DFT results

When ordered WSe0.25Te1.75 (Pm, #6) is calculated with r²SCAN+D3(BJ), the shortest W–neighbor distance in the first coordination shell is 2.638 Å and the largest W–ligand distance in the first coordination shell is 2.876 Å. We ran PBE+D3(BJ) on TaW2SnSe3S5 (P3m1, #156) (+2.4% biaxial strain in the (0001) plane, other dimensions held) and found that its shortest W–neighbor distance in the first coordination shell is 2.454 Å and its largest W–ligand distance in the first coordination shell is 2.568 Å. We ran PBEsol on ordered W0.375Mo0.625 (C2/m, #12) and found that its shortest W–neighbor distance in the first coordination shell is 2.716 Å and its largest W–ligand distance in the first coordination shell is 2.729 Å. When Hf3W3C5 (Cm) is calculated with r2SCAN, the shortest W–neighbor distance in the first coordination shell is 2.066 Å and the largest W–ligand distance in the first coordination shell is 2.237 Å. We ran PBE on a two-dimensional structure of ordered W0.5Mo0.5O3 (-2.4% biaxial strain in its plane) (remark: doubtful) and found that its shortest W–neighbor distance in the first coordination shell is 1.692 Å. When ordered W0.5Mo0.5Te2 (Cm, #8) is calculated with rev-vdW-DF2, the shortest W–neighbor distance in the first coordination shell is 2.732 Å and the largest W–ligand distance in the first coordination shell is 2.737 Å. We ran PBE+D3(BJ) on WReSe4 (P21/m, #11) and found that its shortest W–neighbor distance in the first coordination shell is 2.520 Å and its largest W–ligand distance in the first coordination shell is 2.790 Å. When NbW3S7Se (Cm, #8) is calculated with PBE+D3(BJ), the shortest W–neighbor distance in the first coordination shell is 2.406 Å and the largest W–ligand distance in the first coordination shell is 2.540 Å. We ran PBE+D3(BJ) on ordered W0.25Mo0.75Te2 (Pm, #6) and found that its shortest W–neighbor distance in the first coordination shell is 2.703 Å and its largest W–ligand distance in the first coordination shell is 2.863 Å.